## ScAl2InN4 in Pmmm
MACE-MPA-0+D3(BJ) (machine-learned potential) results
bulk modulus K: 246 GPa

## Th2SiGe in Pmc2_1, (010) facet, 11.7 Å thick
r²SCAN results
density of states within about 0.2 eV of the Fermi energy: 0.839 states/eV per atom

## ε-Cu3Sn in Pmmn, (100) surface, 4.3 Å film
r²SCAN results
density of states within about 0.2 eV of the Fermi energy: 0.469 states/eV per atom

## wurtzite HgSe in P63mc, (11-20) surface, 10.9 Å film
PBEsol results
EA: 4.8 eV

## Li2O in R-3m, N substituting for O, under +2% of biaxial strain in the (111) plane, 12.5% N
r²SCAN results
lattice parameter a: 3.291 Å
cell length c: 7.983 Å
avg. dopant–NN distance (8 neighbors): 2.050 Å
relative change in volume per atom: 1.971 %

## VSiC2 in R3m, (11-20) facet, 9.3 Å thick
PBE results
workfunction: 4.4 eV

## 3C-silicon carbide
GW (G0W0 from PBE) results
calculated band gap: 2.2 eV
observed: band gap 2.3 eV (β, sphalerite, 298 K)

## Na9Sb2P in C2/m, substitutional germanium on the antimony site (Ge_{Sb}), substitution level 1/4
SevenNet-l3i5 (machine-learned potential) results
substitution energy: 1.6 eV

## CdZnO2 in R3m, (11-20) facet, 8.4 Å thick
PBEsol results
E_vac − E_VBM: 5.7 eV

## Hf5ZrCN5 in P1, P substituting for C, 1 in 4
PBEsol results
density of states within about 0.4 eV of the Fermi energy: 0.298 states/eV per atom

## ZrMoN2 in P-6m2
PBEsol results
lattice parameter a: 2.940 Å
cell length c: 5.824 Å
theoretical density: 8.197 g cm⁻³
mean distance to the closest neighbouring atom: 2.192 Å
separation of the closest pair of atoms: 2.145 Å

## SnGeO4 in I4_1md, (110) facet, 9.4 Å thick
PBEsol results
EA: 6.5 eV

## Fe2CoNi in P4/mmm, substitutional zinc on the cobalt site (Zn_{Co}), 12.5% Zn substitution
PBE results
lattice parameter a: 2.927 Å
cell length c: 5.407 Å
avg. dopant–NN distance (14 neighbors): 2.655 Å
relative change in volume per atom: 0.574 %

## WMoS4 in Pm, sheet, 2 layers
PBE+D3(BJ) results
mean distance to the closest neighbouring atom: 2.403 Å
thickness between the outermost atoms: 9.186 Å
mean layer spacing: 6.045 Å

## L12 Fe3Pt
vdW-DF-cx results
remark: doubtful: it includes the strain energy of another functional's geometry
E_form: 0.0 eV/atom

## Mg2Cu3Ag in R-3m
LDA results
density of states within about 0.4 eV of the Fermi energy: 0.394 states/eV per atom

## NbTiN2 in P3m1, (11-20) facet, 9.6 Å thick
PBE results
calculated band gap: 0.0 eV

## KCu4S3 in P4/mmm, substitutional phosphorus on the sulfur site (P_{S}) (8-fold site), substitution level 1/12
PBEsol results
substitution energy: 0.0 eV

## GeSSe in P3m1, free-standing 2D crystal, 2-layer stack
r2SCAN+D3(BJ) results
cleavage energy Ecl: 0.3 J m-2

## Hf4Se7Te in Pm, substitutional bismuth on the selenium site (Bi_{Se}) (site 1 of 7), 7.14% Bi substitution
r2SCAN+D3(BJ) results
remark: doubtful: the moment doesn't fit the electron count, so bands are partly filled on this k-mesh
cell spin magnetic moment: 0.556 Bohr magnetons
maximum spin magnetic moment on a single atom: 0.158 Bohr magnetons

## Ta3Ge2Si4 in C2, neutral missing silicon atom (V_{Si}) (next to 5 Si and 5 Ta), 27-atom host supercell, chemical potentials taken from the elemental phases
r²SCAN results
remark: doubtful: it includes the strain energy of another functional's geometry
formation energy: 2.1 eV

## Mg3ZnTeSe3 in Imma
PET-OMAD-S (machine-learned potential) results
bulk modulus K: 59 GPa

## MgLaAuAl in F-43m, (110) facet, 7.6 Å thick
PET-OMat-S (machine-learned potential) results
E_surf: 0.7 J m-2

## rutile-type iridium oxide, (100) facet, 6.8 Å thick
PBE results
workfunction: 6.2 eV